Simulation summary

Q: What does DFT-r2SCAN give for N_{O} (next to 2 Ge and 1 Ti) in TiGeO4 [Pmc2_1] (1/16 substitution)?
A: The energy of substitution is 4.83 eV.

Task: estimate the r²SCAN+D3(BJ)+SOC result for YScAu2Ge2 [P3m1].
Answer: DOS near E_F (about ±0.2 eV) 0.339 states/eV per atom